First-principles data

At the DFT-HSE06 level, an O vacancy in a stack of monoclinic HfO2(010) sandwiched between TiN(001) electrodes (4.4 Å from the electrode's outer plane at interface 2, in the monoclinic HfO2, at a site bonded to 4 Hf, 9.4×10¹³ per cm²) (remark: one site in one model; only its sign was checked against measurements) shows a shift of the electron barrier (positive if the effective work function rises) of 0.00 eV.